crystal  case  functional  remark  magnetic moment of Be (at the easiest hop's saddle) [μB]  distance from Be to its nearest atom (at the easiest hop's saddle) [Å]
Be atom inserted into amorphous Ru37Ta37N26  initially placed in the largest voids and relaxed, averaged over sites  r2SCAN meta-GGA  a learned potential made the glass  0  1.64